Pca2₁ HfO$_2$ with 3.12% Ca on cation sites, compensated by vacancies on 1.56% of O sites, (001) film at +3% biaxial strain, one quasi-random Hf31CaO63 cell, uniform polarization reversal with oxygen crossing the cation planes, through Pbcm | LDA (remark: the same calculation in r2SCAN+rVV10 missed its lab check; real films switch at far lower fields) | intrinsic switching field from the maximum slope of the energy path, forward 16.7 MV/cm | homogeneous-switching coercive field from the path's steepest slope, backward 16.7 MV/cm